Computed values

- SrCo2Ga2 [I4/mmm], neutral Co vacancy, 25-atom cell: HSE density of states within about 0.4 eV of the Fermi energy 0.375 states/eV per atom
- Ge3Sb2Se3Te3 [P1], neutral Te vacancy (next to 6 Sb), 33-atom cell: r2SCAN+rVV10 (remark: doubtful: the average over energy may be far from the value at the Fermi level itself, and can even change the other way) density of states within about 0.4 eV of the Fermi energy 0.191 states/eV per atom